PBEsol predicts that the PdBaO3(110) surface (No. 12) (slab thickness = 9.7 Å) has an ionization potential (IP) of 3.8 eV. vdW-DF-cx predicts that a two-dimensional (2D) nanosheet of ReMo3TaS10 (No. 8) (N = 2 layers) (remark: doubtful) has an ionization potential (IP) of 5.1 eV. LDA gives the (10-10) surface of NaICl2 (P63/mmc) (7.6 Å film) an ionization potential (IP) of 6.2 eV. LDA gives a (100) thin film of ordered Cs0.6Rb0.4I (approximately 8 Å thick, {211} in cubic notation, with potassium replacing the outermost cesium) an ionization potential (IP) of 5.3 eV.